1. Al$_3$AsP$_2$ (space group Cc): r2SCAN (remark: doubtful: it includes the strain energy of another functional's geometry) ΔE$_{mix}$ vs. F$\bar{4}$3m AlAs and F$\bar{4}$3m AlP 3.503 meV per atom
2. Al$_6$AsP$_5$ (space group Cm): LDA ΔE$_{mix}$ vs. F$\bar{4}$3m AlAs and F$\bar{4}$3m AlP 2.389 meV per atom, hole eff. mass (directional harmonic avg.) 0.324 m₀